First-principles data

1. ordered SnSe0.6Te0.4 (Immm, #71), using the Pb5Se3Te2 cell parameters: PET-OMat-S (machine-learned potential) lowest q = 0 optical phonon frequency ν_opt (minus sign if imaginary) -73.64 cm^-1
2. γ''-NbNi3 (I4/mmm): vdW-DF-cx lowest q = 0 optical phonon frequency ν_opt (minus sign if imaginary) 157.4 cm^-1
3. KHg2AlS4 (I222, #23), at a pressure of 0.5 GPa: PBEsol lowest q = 0 optical phonon frequency ν_opt (minus sign if imaginary) 37.08 cm^-1, one-third of the trace of the high-frequency dielectric tensor 5.849, direction-averaged n(0) 2.418
4. GaAl2As3 (P3m1, #156), +0.8% (11-20) biaxial strain: PBEsol lowest q = 0 optical phonon frequency ν_opt (minus sign if imaginary) 58.34 cm^-1, mean κ_lat (T = 300 K) 34.94 W/(m K), lattice thermal conductivity perpendicular to the c axis at 300 K 38.59 W/(m K), c-axis lattice thermal conductivity at 300 K 27.63 W/(m K), mean phonon thermal conductivity κ_ph at 300 K, excluding phonon-isotope scattering 35.23 W/(m K)